Task: estimate the r2SCAN+rVV10 result for the (11-21) face of ordered MgTe0.8Se0.2 (P3m1).
Answer: surface energy γ 0.5 J m-2

Task: estimate the r2SCAN result for Ca5Y3Mn3Ti5O24 (P1) (remark: the magnetic order is undecided).
Answer: largest atomic magnetic moment 3.32 μ_B, net magnetization 0.31 T and energy of the lowest non-ferromagnetic order relative to the ferromagnetic state 0.0 meV per magnetic atom

Q: What does r2SCAN+rVV10 give for the (211) face of Zn2SiO5 (Imm2) (remark: may be polar)?
A: The surface energy γ is 1.2 J m-2.

Task: estimate the r2SCAN result for ordered MgSn0.5Si0.5P2 (I-4).
Answer: ρ 2.89 g/cc, E_compound − E_competing phases 4 meV/atom and E_coh per atom 3.58 eV atom⁻¹